Formula, Space group, System, Functional, Remark, Ionization potential [eV]
Fr2SnI4, -, "(100) film, about 12 Å thick (on the ordered crystal's own axes), with Cl for the outermost I", r²SCAN, -, 4.68
Rb₂PdI₆(101) surface, I4/m, film thickness 19.0 Å, r²SCAN, -, 5.77
TaIrO4, C2/m, "(100) surface, 5.9 Å film", r2SCAN+D3(BJ)-ATM, -, 6.66
Ge₃Si₂C(100) surface, I4̄m2, "d_slab = 5.5 Å, hydrogen termination", r²SCAN, -, 4.25
Tl₅BiTe₄(010) surface, C2/m, film thickness 9.0 Å, LDA, -, 4.54
HfTiS₂Se₂, C2/m, "sheet, 4L", r²SCAN, -, 5.80
HgGeSe, P21/m, "(100) surface, 7.9 Å film", HISS+SOC, -, 4.85
BiSbTe₂Se, -, "Se_Te[0] (site 1 of 4) in a sheet, supercell of 20 atoms", PBE0@PBE, doubtful, 6.09